According to DFT (LDA), Ba2LaNbO6 (space group C2/m) has an average electron effective mass of 0.77 m0.
At the DFT (r2SCAN) level, Zr2PbBaO6 (space group Pmm2, No. 25) (+3% [001] uniaxial strain, lateral dimensions fixed) shows an average electron effective mass of 0.69 m0.
According to DFT (LDA), Bi3AsO7 (space group P-1, No. 2) has an average electron effective mass of 0.91 m0.
At the DFT (LDA) level, Sn3CdO4 (space group P4mm, No. 99) shows an average electron effective mass of 1.03 m0.
At the DFT (LDA) level, In3BiO6 (space group R3, No. 146) (under biaxial strain of +2% in the (0001) plane) shows an average electron effective mass of 0.81 m0.
According to DFT (r2SCAN), ordered Al0.75In0.25N (space group Cm, No. 8) (uniaxially strained by +1.5% along [010]) has an average electron effective mass of 0.25 m0.
According to DFT (PBE), CrCsP2Te7 (space group C2, No. 5) (remark: doubtful: the gap is so narrow that the bands may be inverted) has an average electron effective mass of 0.24 m0.
At the DFT (r2SCAN) level, ordered Hf0.75Zr0.25O2 (space group Cmmm, No. 65) (at 15 GPa) (remark: doubtful) shows an average electron effective mass of 0.92 m0.
According to DFT (PBEsol), TiGa2SrO6 (space group R32, No. 155) (using the SrAl2TiO6 cell parameters) has an average electron effective mass of 1.12 m0.
At the DFT (PBEsol) level, ordered Mg0.5Zn0.5O (space group R-3m, No. 166) (shear strain of +2.4% between the [11-20] and [1-100] directions) shows an average electron effective mass of 0.26 m0.
According to DFT (PBEsol), ZrHfPb2O6 (space group P4/mmm, No. 123) (remark: doubtful) has an average electron effective mass of 0.26 m0.
According to PBE+D3(BJ), Sn3S4Se2 (space group P-3m1, No. 164) has an average electron effective mass of 0.35 m0.
According to DFT (PBEsol), LaSb2FeO6 (space group R3, No. 146) (remark: doubtful) has an average electron effective mass of 6.67 m0.
At the BLYP level, BaSrTi2O6 (space group Pm) (at 6 GPa) shows an average electron effective mass of 0.73 m0.
At the PBE+D3(BJ) level, Zn3MgS3Se (space group R3m, No. 160) (+1.5% [1-100] uniaxial strain, lateral dimensions fixed) shows an average electron effective mass of 0.17 m0.
At the DFT (PBE) level, AuCu7O4 (space group P2/m) (remark: doubtful: the gap is so narrow that the bands may be inverted) shows an average electron effective mass of 1.33 m0.
At the DFT (r2SCAN) level, NbZrSrKO6 (space group P4/nmm, No. 129) (under biaxial strain of +0.75% in the (001) plane) (remark: doubtful) shows an average electron effective mass of 0.47 m0.
According to optB88-vdW, Zn3MgS2Se2 (space group P3m1, No. 156) (uniaxially strained by +3% along [1-100]) has an average electron effective mass of 0.16 m0.
According to DFT (PBEsol), ordered Hf0.25Zr0.75O2 (space group Pm, No. 6) (under biaxial strain of +2.4% in the (001) plane) (remark: doubtful) has an average electron effective mass of 2.24 m0.
According to DFT (PBEsol), wurtzite silicon carbide (shear strain of +0.75% between the [1-100] and [0001] directions) has an average electron effective mass of 0.35 m0. In experiments on unstrained SiC (α, wurtzite, P63mc), the electron mass is 0.6 m_e.
At the DFT (PBE) level, ferroelectric lithium niobate (space group R3c, No. 161) (shear strain of +4.5% between the [1-100] and [0001] directions) shows an average electron effective mass of 1.19 m0.
According to revPBE, ordered AlP0.5Sb0.5 (space group R3m, No. 160) (remark: doubtful: the differences between the cells may be largely numerical noise or rounding) has an average electron effective mass of 0.15 m0.
According to DFT (PBEsol), SnSi2O6 (space group C222, No. 21) has an average electron effective mass of 0.65 m0.
At the DFT (PBEsol) level, AlGaInAs3 (space group Imm2, No. 44) shows an average electron effective mass of 0.04 m0.